First-principles data

With HSE06, we obtain for the (1 0 0) surface of orthorhombic Ta₂Si (Pnma) (16.8 Å film) (remark: doubtful: it includes the strain energy of another functional's geometry) a surface energy of 3.53 J/m2.